{"formula": "orthorhombic Zr₂Te", "sg": "Cmcm", "case": "+1.5% biaxial strain in the (010) plane", "xc": "r²SCAN", "longest distance from Zr to its first shell of neighbours [Å]": 3.241, "strain normal to the (010) plane [%]": -1.124}
{"formula": "orthorhombic HfZr₂N", "sg": "Immm", "xc": "r²SCAN", "longest distance from Zr to its first shell of neighbours [Å]": 2.271}
{"formula": "orthorhombic dizirconium silicide (Zr₂Si)", "sg": "Pnma", "case": "+1.2% biaxial strain in the (001) plane", "xc": "r²SCAN", "longest distance from Zr to its first shell of neighbours [Å]": 3.283, "strain normal to the (001) plane [%]": -0.882}
{"formula": "orthorhombic Zr₈Co₃Cu", "sg": "C222", "case": "+1% biaxial strain in the (010) plane", "xc": "r²SCAN", "longest distance from Zr to its first shell of neighbours [Å]": 3.517, "strain normal to the (010) plane [%]": -1.256}
{"formula": "monoclinic Zr₂HfPdSi₄", "sg": "Pm", "case": "+3.6% uniaxial strain along [100]", "xc": "r²SCAN", "longest distance from Zr to its first shell of neighbours [Å]": 3.100, "mean transverse strain [%]": -1.619}
{"formula": "monoclinic Hf₂ZrTiN₄", "sg": "C2/m", "case": "+2% uniaxial strain along [100]", "xc": "r²SCAN", "longest distance from Zr to its first shell of neighbours [Å]": 2.289, "mean transverse strain [%]": -0.510}
{"formula": "triclinic Zr₃Ti₃N", "sg": "P1", "case": "at 3 GPa", "xc": "r²SCAN", "longest distance from Zr to its first shell of neighbours [Å]": 2.246, "change in volume [%]": -2.367}
{"formula": "orthorhombic Zr₄In₂AlGa", "sg": "Cmmm", "case": "-2% biaxial strain in the (001) plane", "xc": "r²SCAN", "longest distance from Zr to its first shell of neighbours [Å]": 3.152, "strain normal to the (001) plane [%]": 1.548}
{"formula": "orthorhombic zirconium disilicide (ZrSi₂)", "sg": "Cmcm", "case": "+2.25% uniaxial strain along [100]", "xc": "r²SCAN", "longest distance from Zr to its first shell of neighbours [Å]": 3.000, "mean transverse strain [%]": -0.588}
{"formula": "orthorhombic HfZr₆In", "sg": "Amm2", "case": "+0.8% uniaxial strain along [001]", "xc": "r²SCAN", "longest distance from Zr to its first shell of neighbours [Å]": 3.346, "mean transverse strain [%]": -0.258}
{"formula": "Zr6FeCd5", "sg": "Immm", "case": "at 2 GPa", "xc": "r²SCAN", "longest distance from Zr to its first shell of neighbours [Å]": 3.235, "change in volume [%]": -1.849}
{"formula": "orthorhombic HfZr₇", "sg": "Immm", "xc": "r²SCAN", "longest distance from Zr to its first shell of neighbours [Å]": 3.350}
{"formula": "orthorhombic Zr₃Ti₂Si₃", "sg": "Cmcm", "case": "-1% biaxial strain in the (100) plane", "xc": "r²SCAN", "longest distance from Zr to its first shell of neighbours [Å]": 3.052}
{"formula": "monoclinic HfZrTi₂Te₈", "sg": "P2/m", "case": "-0.75% uniaxial strain along [100]", "xc": "r2SCAN+D3(BJ)", "longest distance from Zr to its first shell of neighbours [Å]": 2.879, "mean transverse strain [%]": 0.166}
{"formula": "monoclinic NaLiMgZrSe₄", "sg": "P2/m", "case": "-1.5% uniaxial strain along [100]", "xc": "HSE", "longest distance from Zr to its first shell of neighbours [Å]": 2.725, "mean transverse strain [%]": 0.349}
{"formula": "monoclinic ZrTa₂Mo₂C₅", "sg": "C2/m", "case": "+3% biaxial strain in the (100) plane", "xc": "r²SCAN", "longest distance from Zr to its first shell of neighbours [Å]": 2.346, "strain normal to the (100) plane [%]": -1.649}
{"formula": "monoclinic Sr₂Zr₃O₈", "sg": "C2/m", "case": "at 12 GPa", "xc": "HSE", "longest distance from Zr to its first shell of neighbours [Å]": 2.186, "change in volume [%]": -8.593}
{"formula": "monoclinic zirconium triselenide (ZrSe₃)", "sg": "P2₁/m", "case": "+1% biaxial strain in the (001) plane", "xc": "r2SCAN+D3(BJ)", "longest distance from Zr to its first shell of neighbours [Å]": 2.906, "strain normal to the (001) plane [%]": -0.553}
{"formula": "monoclinic SnZrSe₂Te₂", "sg": "Cm", "case": "-1.2% biaxial strain in the (100) plane", "xc": "r2SCAN+D3(BJ)", "longest distance from Zr to its first shell of neighbours [Å]": 2.972, "strain normal to the (100) plane [%]": 0.845}
{"formula": "monoclinic ZrTa₆C₇", "sg": "C2/m", "case": "+1% biaxial strain in the (001) plane", "xc": "r²SCAN", "longest distance from Zr to its first shell of neighbours [Å]": 2.313, "strain normal to the (001) plane [%]": -0.609}
{"formula": "orthorhombic Ba₂HfZrF₁₂", "sg": "C222", "case": "+0.5% biaxial strain in the (100) plane", "xc": "HSE", "longest distance from Zr to its first shell of neighbours [Å]": 2.233, "strain normal to the (100) plane [%]": -0.222}
{"formula": "orthorhombic ZrIr₂Si", "sg": "Cmcm", "case": "-2.25% biaxial strain in the (010) plane", "xc": "r²SCAN", "longest distance from Zr to its first shell of neighbours [Å]": 3.327, "strain normal to the (010) plane [%]": 2.176}
{"formula": "triclinic ZrSnPt₂Se₈", "sg": "P1", "case": "+1% biaxial strain in the (001) plane", "xc": "r2SCAN+rVV10", "longest distance from Zr to its first shell of neighbours [Å]": 2.801, "strain normal to the (001) plane [%]": -0.434}
{"formula": "Zr2WTiTe8", "sg": "C2/m", "case": "-1.5% biaxial strain in the (100) plane", "xc": "r2SCAN+rVV10", "longest distance from Zr to its first shell of neighbours [Å]": 2.881, "strain normal to the (100) plane [%]": 1.125}
{"formula": "monoclinic Zr₄AsSe₅", "sg": "C2/m", "case": "-1.2% biaxial strain in the (001) plane", "xc": "r²SCAN", "longest distance from Zr to its first shell of neighbours [Å]": 2.759, "strain normal to the (001) plane [%]": 0.826}
{"formula": "orthorhombic lead(II) zirconate (PbZrO₃)", "sg": "Pbam", "case": "+1% biaxial strain in the (001) plane", "xc": "HSE", "longest distance from Zr to its first shell of neighbours [Å]": 2.266, "strain normal to the (001) plane [%]": -0.645}